Computed values

scheelite-type CaMoO4 in I41/a
functional: r2SCAN0
remark: of the electrons alone, at long wavelengths
real part of the refractive index: 1.85
optical birefringence: 0.000617
measured: refractive index 1.974 (powellite, tetragonal, at 589 nm), size of the birefringence 0.011 (powellite, at 589 nm)

spinel MoNa<sub>2</sub>O<sub>4</sub>
functional: HSEsol
computed minimum direct energy gap: 6.21 eV
measured: optical gap 4.57 eV (absorption edge from [F(R)hv]^2 plot, UV-Vis diffuse reflectance)

Heusler Cu<sub>2</sub>InMn
functional: vdW-DF3-opt2
spin moment at the Mn site: 3.55 μ_B

orthorhombic FeO<sub>3</sub>Y in Pnma, no. 62
functional: RPBE
static k value: 56.8